DFT results

With SevenNet-l3i5+D3(BJ) (machine-learned potential), we obtain for CuInP2Se6 in P-31c a formation energy of -0.2 eV/atom. With RPBE, we obtain for ZrSnSi2O8 in Immm a formation energy of -2.1 eV/atom. With DFT-LDA, we obtain for La2AlGaO6 in R-3 (remark: doubtful: it includes the strain energy of another functional's geometry) a formation energy of -3.4 eV/atom. Calculations on Ga3PAs2 in Imm2 with GGA-PBEsol yield a formation energy of -0.3 eV/atom. With GGA-PBEsol, we obtain for TiMoN2 in P-3m1 a formation energy of -1.2 eV/atom. Calculations on Hf3ZrSi4Se2S2 in I4mm with GGA-PBEsol yield a formation energy of -1.2 eV/atom. With DFT-LDA, we obtain for TiCrP in P-62m (remark: doubtful: it includes the strain energy of another functional's geometry) a formation energy of -1.1 eV/atom. Calculations on ScInAl6N8 in Cm with PET-MAD-S 1.6 (machine-learned potential) yield a formation energy of -1.4 eV/atom. With r²SCAN, we obtain for GaAlP2 in Pm (remark: doubtful: it includes the strain energy of another functional's geometry) a formation energy of -0.6 eV/atom. Calculations on Ta2NbN3 in R32 with GGA-PBE yield a formation energy of -1.1 eV/atom. With GGA-PBEsol, we obtain for SnGe5N8 in Pm a formation energy of -0.1 eV/atom. With SCAN, we obtain for ZrCoBi in F-43m (remark: doubtful: it includes the strain energy of another functional's geometry) a formation energy of -0.5 eV/atom. Calculations on MnFeB2 in Pmc2_1 with MACE-MPA-0 (machine-learned potential) yield a formation energy of -0.5 eV/atom. With GGA-PBEsol, we obtain for NbW7C8 in Fm-3m a formation energy of 0.1 eV/atom. With GGA-PBEsol, we obtain for Ti4Ni4SiGe3 in P-43m a formation energy of -0.8 eV/atom. With r²SCAN, we obtain for Sn2SiGeO8 in Immm a formation energy of -2.0 eV/atom. Calculations on TiNbGe2 in Cmmm with GGA-PBE (remark: doubtful: it includes the strain energy of another functional's geometry) yield a formation energy of -0.3 eV/atom. With GGA-PBEsol, we obtain for HfTa2NbC4 in C2/m a formation energy of -0.8 eV/atom. Calculations on In2TeS2 in Imm2 with PET-OMAD-S (machine-learned potential) yield a formation energy of -0.4 eV/atom. Calculations on a two-dimensional (2D) nanosheet of VSnS4 in C2/m (1-layer) with PW91 (remark: doubtful: it includes the strain energy of another functional's geometry) yield a formation energy of -0.5 eV/atom. Calculations on Pt4SiGe in I4_1/amd with GGA-PBE (remark: doubtful: it includes the strain energy of another functional's geometry) yield a formation energy of -0.5 eV/atom. Calculations on ZrGeSi4N8 in P1 with SevenNet-l3i5+D3(BJ) (machine-learned potential) yield a formation energy of -0.9 eV/atom. Calculations on MoP4 in C2/c with GGA-PBE (remark: doubtful: it includes the strain energy of another functional's geometry) yield a formation energy of -0.4 eV/atom. Calculations on a two-dimensional (2D) nanosheet of Zn3CdCl8 in R-3m (1-layer) with rev-vdW-DF2 yield a formation energy of -1.2 eV/atom.